| formula | case | theory | remark | distance from N to the nearest Ti [Å] |
|---|---|---|---|---|
| substitutional N on a top-layer Ti site of the Si/Ti-terminated C54 TiSi₂(131) surface | lattice parameters a < b < c, N moves off the lattice site on relaxation | rev-vdW-DF2 | metastable, as the impurity lies lower away from the site | 2.20 |